DFT results

Within DFT-r2SCAN, Ar in an interstitial position in trinickel silicide (Ni3Si) (Pm-3m) (alternative low-energy site, Ar kicks out a host Si atom and occupies its site, coordinated by 10 Ni and 2 Si, 0.53 Å from the nearest ideal Si position, with host Si displaced off-lattice) is found to have a minimum Ar-Ni distance of 2.33 Å and a minimum Ar-Si distance of 2.40 Å.